DFT results

With TASK, we obtain for an O vacancy near the interface of amorphous Al2O3 on SnO(001) (2.7 Å into the SnO from interface 1) (remark: one site in one model; one charge is only metastable; includes a wider rearrangement of the stack; a lower state of another sort isn't counted; the same calculation in HSE06 missed its lab check) a (+2/+1) charge transition level above the VBM of SnO of 1.07 eV and a (+2/0) charge transition level above the VBM of SnO of 0.91 eV.